Within r²SCAN, Mg2Zn2Al (space group P4/mbm) is found to have an interband imaginary permittivity ε″ at 3 eV of 9.5 and an interband imaginary permittivity ε″ at 5 eV of 1.9.